We ran HSE06 hybrid DFT on AuLiCu₂ (P4/mmm, No. 123) and found that its lowest q = 0 optical phonon frequency ν_opt (minus sign if imaginary) is 123.9 1/cm.
We ran HSE06 hybrid DFT on Ga2In2TeS3Se2 (P1) and found that its theoretical smallest valence-to-conduction band gap at the same k-point is 2.109 eV.
We ran SevenNet-l3i5+D3(BJ) (machine-learned potential) on LiSeO3F (C2/m) (remark: without LO-TO splitting) and found that its ω_max(Γ) is 964 1/cm.
We ran r2SCAN meta-GGA on Cr₂Ni (Fmmm, No. 69) (using the Nb₂Ni cell parameters) and found that its DOS within ~0.2 eV of EF is 1.441 states/eV per atom and its Fermi-surface average of vF is 2.080 10⁵ m/s.
We ran M06-2X on CaGaInS₄ (P4/nbm, No. 125) and found that its theoretical smallest valence-to-conduction band gap at the same k-point is 6.254 eV.
When CsTlTiF₆ (P312, No. 149) (using the CsTlZrF₆ cell parameters) is calculated with DFT (PBEsol), the lowest q = 0 optical phonon frequency ν_opt (minus sign if imaginary) is 17.15 1/cm, the direction-averaged optical dielectric constant is 2.263, the zero-frequency electronic refractive index (directional average) is 1.504 and the linear birefringence (e-ray index minus o-ray index) is -0.117.
We ran DFT (PBEsol) on BaSrSc2Te6 (Cm) and found that its bulk modulus is 25 GPa.
When MgCd₂AsClI₂ (Pm, No. 6) is calculated with BEEF-vdW (remark: without LO-TO splitting), the ω_max(Γ) is 286 1/cm.